{"compound": "4H-SiC", "space_group": "P63mc", "system": "Al on Si's site next to interstitial O, in its lowest form at each charge", "method": "DD-r2SCAN", "remark": "not checked against measurements", "relaxation volume (charge 0) [Å³]": 13.0, "slope of the formation energy with tensile biaxial strain in the (001) plane (charge 0) [meV/%]": -299, "slope of the formation energy with tensile strain under uniaxial stress along [100] (charge 0, minimum over orientations) [meV/%]": -145, "slope of the formation energy with tensile strain under uniaxial stress along [100] (charge 0, maximum over orientations) [meV/%]": -68}
{"compound": "ZB gallium arsenide", "system": "Sb-on-Ga substitution (SbGa), ground-state configuration in each charge state", "method": "DD-r2SCAN", "relaxation volume (charge +2, Fermi level at the valence band top) [Å³]": 16.3, "relaxation volume (charge +2, Fermi level at the conduction band bottom) [Å³]": 52.8, "slope of the formation energy with tensile biaxial strain in the (001) plane (charge +2, Fermi level at the valence band top) [meV/%]": -87, "slope of the formation energy with tensile strain under uniaxial stress along [110] (charge +2, Fermi level at the valence band top) [meV/%]": -43}